Calculated properties

Ni2AuGa(001) slab (space group #51), slab thickness = 12.3 Å by r2SCAN → average DOS within approximately ±0.2 eV of the Fermi level 0.499 states/eV per atom
Ca3MgAg2(110) slab (space group #123), slab thickness = 10.3 Å by HSE06 → average DOS within approximately ±0.2 eV of the Fermi level 0.640 states/eV per atom
AuAgIn4(101) slab (space group #123), slab thickness = 11.3 Å by r2SCAN+SOC → average DOS within approximately ±0.2 eV of the Fermi level 0.453 states/eV per atom
VCo3Ni3(10-10) slab (space group #176), slab thickness = 11.4 Å by PBEsol → average DOS within approximately ±0.2 eV of the Fermi level 1.156 states/eV per atom, spin polarization near the Fermi level -40.37 %, max. atomic spin moment ms 1.647 Bohr magnetons
Ti2CoPd(110) slab (space group #123), slab thickness = 5.9 Å by r2SCAN+rVV10 (remark: doubtful) → average DOS within approximately ±0.2 eV of the Fermi level 0.807 states/eV per atom, spin polarization near the Fermi level 12.75 %, max. atomic spin moment ms 1.409 Bohr magnetons
ZrV4Ru5 (space group #123) by PBEsol → average DOS within approximately ±0.2 eV of the Fermi level 1.121 states/eV per atom, G_Hill 85.30 GPa, VRH Young's modulus 229.1 GPa, c11 379.6 GPa, c12 179.0 GPa, c13 182.0 GPa
SnTiNb2S8 (space group Cm), sheet, 2 layers by rVV10 → average DOS within approximately ±0.2 eV of the Fermi level 0.433 states/eV per atom
Mg2LaPd(010) slab (space group #63), slab thickness = 10.4 Å by r2SCAN → average DOS within approximately ±0.2 eV of the Fermi level 0.739 states/eV per atom
ZrFeSb (space group P63mc), (11-20) surface, 8.6 Å film by HSE06 → average DOS within approximately ±0.2 eV of the Fermi level 0.363 states/eV per atom, spin polarization near the Fermi level 20.78 %, max. atomic spin moment ms 2.950 Bohr magnetons
W5Mo3 (space group R32), (10-10) surface, 8.2 Å film by HISS → average DOS within approximately ±0.2 eV of the Fermi level 0.602 states/eV per atom
TiTa2W8, slab model of the (001) surface, about 14 Å thick, orientation given in the ordered crystal's axes, with molybdenum in place of the outermost tungsten by HSE06 → average DOS within approximately ±0.2 eV of the Fermi level 0.542 states/eV per atom
NbWMo3 (space group #107) by PBEsol → average DOS within approximately ±0.2 eV of the Fermi level 0.485 states/eV per atom
KScRu2O6 (space group #44) by PBEsol → average DOS within approximately ±0.2 eV of the Fermi level 0.777 states/eV per atom, max. atomic spin moment ms 0.000 Bohr magnetons, spin polarization near the Fermi level 25.10 %
TiVS3 (space group P21/m), (010) surface, 9.7 Å film by HSE06 → average DOS within approximately ±0.2 eV of the Fermi level 0.267 states/eV per atom
TiW(110) slab (space group #67), slab thickness = 3.9 Å by BEEF-vdW → average DOS within approximately ±0.2 eV of the Fermi level 1.829 states/eV per atom
Ru2Co2NiAl5(11-20) slab (space group #166), slab thickness = 8.2 Å by HSE06 → average DOS within approximately ±0.2 eV of the Fermi level 0.350 states/eV per atom
Mg2La3Au3Sn(010) slab (space group #38), slab thickness = 13.1 Å by PBEsol → average DOS within approximately ±0.2 eV of the Fermi level 0.783 states/eV per atom
Cd5HgO6(010) slab (space group #12), slab thickness = 5.0 Å by PBEsol → average DOS within approximately ±0.2 eV of the Fermi level 0.312 states/eV per atom
HfAu5(100) slab (space group #12), slab thickness = 13.2 Å by r2SCAN → average DOS within approximately ±0.2 eV of the Fermi level 0.418 states/eV per atom
SrSc4Zn5(110) slab (space group #123), slab thickness = 7.2 Å by r2SCAN → average DOS within approximately ±0.2 eV of the Fermi level 0.820 states/eV per atom
Ba2PdGe, slab model of the (11-20) surface, about 9 Å thick, orientation given in the ordered crystal's axes, with platinum in place of the outermost palladium by GAM → average DOS within approximately ±0.2 eV of the Fermi level 1.020 states/eV per atom
Ti4AuC2As (space group P-6m2), (11-20) surface, 6.2 Å film by r2SCAN → average DOS within approximately ±0.2 eV of the Fermi level 0.566 states/eV per atom
HfCoAs(010) slab (space group #62), slab thickness = 9.4 Å by HSE06 → average DOS within approximately ±0.2 eV of the Fermi level 0.361 states/eV per atom
NbCo2Ga (space group Fm-3m), (110) surface, 6.2 Å film by r2SCAN → average DOS within approximately ±0.2 eV of the Fermi level 0.678 states/eV per atom, spin polarization near the Fermi level -12.48 %
Zr3Cu4Al2(110) slab (space group #12), slab thickness = 7.6 Å by MGGAC → average DOS within approximately ±0.2 eV of the Fermi level 0.940 states/eV per atom
SrAuAs (space group #109) by LDA → average DOS within approximately ±0.2 eV of the Fermi level 0.290 states/eV per atom
HoTl3 (space group #221) by PBEsol+U → average DOS within approximately ±0.2 eV of the Fermi level 0.485 states/eV per atom, Fermi-surface average of vF 6.864 10⁵ m/s, spin polarization near the Fermi level -15.78 %, max. atomic spin moment ms 3.993 Bohr magnetons
HfNbMn2 (space group Fm-3m), (110) surface, 8.7 Å film by HISS → average DOS within approximately ±0.2 eV of the Fermi level 0.608 states/eV per atom, spin polarization near the Fermi level -26.76 %, max. atomic spin moment ms 3.719 Bohr magnetons
SrCoSi (space group P4/nmm) by HSEsol → average DOS within approximately ±0.2 eV of the Fermi level 0.401 states/eV per atom
Ni2Al5, slab model of the (001) surface, thickness of about 10 Å, with substitution of the outermost Al by In by PBEsol (remark: doubtful) → average DOS within approximately ±0.2 eV of the Fermi level 0.387 states/eV per atom
Mg2Ag3In (space group P-3m1) by rVV10 → average DOS within approximately ±0.2 eV of the Fermi level 0.240 states/eV per atom
Mg3RuPd2Sn3(10-10) slab (space group #189), slab thickness = 13.1 Å by r2SCAN+SOC → average DOS within approximately ±0.2 eV of the Fermi level 0.528 states/eV per atom